Simulation summary

BaBiSeS [R3m] by PET-OMat-S (machine-learned potential) -> volume 31 Å³/atom
NbRu5NiAl5 [I-4m2] by HSEsol+SOC -> density of states within about 0.4 eV of the Fermi level 0.280 states/eV per atom